| crystal | space group | functional | remark | average distance from the V site to its 12 nearest neighbors [Å] |
|---|---|---|---|---|
| monoclinic Ta2CrMn2V | No. 12 | DFT (r2SCAN) | doubtful | 2.669 |